Calculations on an O atom (bonded to 2 In and 1 Ga; 2.43 Å from the defect) at interstitial H (charge -1; as a hydroxyl; nearest metals Ga at 2.5 Å, In at 2.6 Å, Zn at 2.8 Å, Zn at 2.9 Å and In at 3.1 Å) in amorphous InGaZnO4 with LAK on r²SCAN geometries (remark: such values missed their lab check; a learned potential made the glass; it may ionize in a larger cell; metals trap two of the electrons, and in HSE06 such forms are almost never as stable as charge +1) yield a C_Q(¹⁷O) of 3.09 MHz.
With r2SCAN, we obtain for an O atom (bonded to 2 In and 1 Ga; 3.59 Å from the defect) at an O vacancy (charge 0; the missing O was bonded to 2 In and 1 Ga; nearest metals Ga at 1.5 Å, In at 1.7 Å, In at 2.7 Å, Ga at 3.1 Å and Ga at 3.2 Å) in amorphous indium gallium oxide with an atomic In:Ga ratio of 1:1 (remark: such values missed their lab check; a learned potential made the glass) a C_Q(¹⁷O) of 4.41 MHz and a quadrupole asymmetry parameter η of 0.45.
Calculations on an O atom (bonded to 1 Ga and 2 Zn; 3.97 Å from the defect) at an O vacancy (charge 0; the missing O was bonded to 4 Zn; nearest metals Zn at 1.5 Å, Zn at 1.8 Å, Zn at 1.9 Å, Zn at 2.8 Å and Zn at 3.3 Å) in amorphous In-Ga-Zn oxide (In:Ga:Zn = 1:1:4) with HSE06 on r²SCAN geometries (remark: such values missed their lab check; a learned potential made the glass) yield a C_Q(¹⁷O) of 4.48 MHz.